Simulation summary

We ran r2SCAN meta-GGA on K<sub>2</sub>Cd(SeO<sub>4</sub>)<sub>2</sub>·2H<sub>2</sub>O (#2) and found that its mean Bader charge (K) is 0.89 e, its mean Bader charge (Cd) is 1.44 e, its mean Bader charge (H) is 0.64 e, its mean Bader charge (Se) is 2.96 e and its mean Bader charge (O) is -1.17 e. When Ca4Co3In16 (P4/mmm) is calculated with r2SCAN meta-GGA, the mean Bader charge (Ca) is 1.30 e, the mean Bader charge (Co) is -0.48 e and the mean Bader charge (In) is -0.24 e. We ran r2SCAN meta-GGA on ScNiIn (Pmma) and found that its mean Bader charge (Sc) is 1.51 e, its mean Bader charge (Ni) is -1.14 e and its mean Bader charge (In) is -0.37 e. We ran r2SCAN meta-GGA on Rh<sub>3</sub>MgLi<sub>4</sub>O<sub>8</sub> (#166) and found that its mean Bader charge (Li) is 0.91 e, its mean Bader charge (Mg) is 1.75 e, its mean Bader charge (Rh) is 1.38 e and its mean Bader charge (O) is -1.19 e. When Ir<sub>2</sub>BiO<sub>6</sub> (#162) is calculated with r2SCAN meta-GGA, the mean Bader charge (Bi) is 2.09 e, the mean Bader charge (Ir) is 1.90 e and the mean Bader charge (O) is -0.98 e. When ScSb<sub>2</sub> (#62) is calculated with r2SCAN meta-GGA, the mean Bader charge (Sc) is 1.51 e and the mean Bader charge (Sb) is -0.76 e. We ran r2SCAN meta-GGA on CaIrN (P42/mmc) and found that its mean Bader charge (Ca) is 1.48 e, its mean Bader charge (Ir) is -0.14 e and its mean Bader charge (N) is -1.34 e. When Na3Co(NO2)6 (R-3) is calculated with r2SCAN+U, the mean Bader charge (Na) is 0.91 e, the mean Bader charge (Co) is 1.23 e, the mean Bader charge (N) is 0.49 e and the mean Bader charge (O) is -0.57 e.